With r2SCAN+rVV10, we obtain for triclinic C12H24MnN6O8 in P-1, triclinic a Bader volume averaged over N sites of 15.3 Å³, a Bader volume averaged over H sites of 4.5 Å³, a Bader volume averaged over Mn sites of 10.2 Å³, a Bader volume averaged over C sites of 8.7 Å³ and a Bader volume averaged over O sites of 16.9 Å³.

Calculations on monoclinic TiRb3Cl6 in C2/c, monoclinic with r2SCAN+U+rVV10 yield a c-axis hole effective mass of 16 m0 and a b-axis hole mass m_h,b of 18 m0.

With r2SCAN+U, we obtain for orthorhombic LiMnH2P2O8 in P2_12_12, orthorhombic a c-axis electron effective mass of 1.2 m0, a b-axis electron effective mass of 3.7 m0 and a m_e* along a of 4.6 m0.

Calculations on orthorhombic ZnCa2BaO4 in Cmcm, orthorhombic with r2SCAN yield a Bader volume averaged over Ba sites of 23.0 Å³, a Bader volume averaged over Ca sites of 11.8 Å³, a Bader volume averaged over Zn sites of 10.1 Å³ and a Bader volume averaged over O sites of 15.6 Å³.

Calculations on orthorhombic CuTi2N in Cmcm, orthorhombic with r2SCAN yield a Ti 3d electron count per atom (filled states) of 2.8, an E_F-referenced center of mass of the occupied Ti 3d partial DOS of -2.50 eV, a Cu 3d electron count per atom (filled states) of 9.7, an E_F-referenced center of mass of the occupied Cu 3d partial DOS of -3.29 eV, a N 2p electron count per atom (filled states) of 4.1 and an E_F-referenced center of mass of the occupied N 2p partial DOS of -5.58 eV.

With r2SCAN, we obtain for Ag6Zn5In in Cmmm an In 5p electron count per atom (filled states) of 3.2 and an E_F-referenced center of mass of the occupied In 5p partial DOS of -3.44 eV.

With r2SCAN shifted to the HSE06 gap, we obtain for IrTaO4 in I41md a computed E_onset − E_g of 0.08 eV, an E_onset (direct absorption, α = 10/μm) of 3.03 eV, an α_direct at λ = 589 nm of 0.00 per μm and an ideal solar cell efficiency η (thickness L = 0.5 μm, direct absorption) of 10.2 %.

With r2SCAN+rVV10, we obtain for Cs3NaU2Se6 in C2/m an on-site magnetic moment m_U of 2.05 μB.